{"compound": "CdSb₈As", "space_group": "R3m, rhombohedral", "method": "r2SCAN+rVV10", "ΔHf [eV/atom]": 0.04}
{"compound": "RbBeAs", "space_group": "C2/m, monoclinic", "method": "HSE06", "ΔHf [eV/atom]": -0.48}
{"compound": "CsPaF₆", "space_group": "R3̄, rhombohedral", "method": "r2SCAN+rVV10", "ΔHf [eV/atom]": -3.88}
{"compound": "DyCuOSe", "space_group": "P4/nmm", "method": "r2SCAN", "ΔHf [eV/atom]": -2.21}
{"compound": "LiZn₃AsSe₂", "space_group": "Imm2, orthorhombic", "method": "HSE06", "ΔHf [eV/atom]": -0.73}
{"compound": "Ir₂ZnAl", "space_group": "P4/mmm, tetragonal", "method": "r2SCAN", "ΔHf [eV/atom]": -0.66}
{"compound": "Ag₃TeS₃I", "space_group": "R3m, rhombohedral", "method": "r2SCAN+rVV10", "ΔHf [eV/atom]": -0.11}
{"compound": "ZrPdBi", "space_group": "F4̄3m, cubic", "method": "PBE", "ΔHf [eV/atom]": -0.42}